crystal; space group; system; functional; theoretical minimum direct band gap [eV]
Cs2ScI5; P4/mmm; +1.5% uniaxial strain along [001], other dimensions held; DSH; 4.760